Calculated properties

NbW in Cmmm
functional: r²SCAN
remark: doubtful: it includes the strain energy of another functional's geometry
energy per atom referenced to the Cmme structure: 0.380 meV/atom

TiMo in #166
functional: PET-MAD-S 1.6 (machine-learned potential)
remark: doubtful: it relaxed to a cell whose proportions differ from the given one's by over 8%
energy per atom referenced to the Cmme structure: 223.9 meV/atom

ordered W0.5Mo0.5 in #166
functional: MACE-MPA-0 (machine-learned potential)
energy per atom referenced to the Cmme structure: 393.0 meV/atom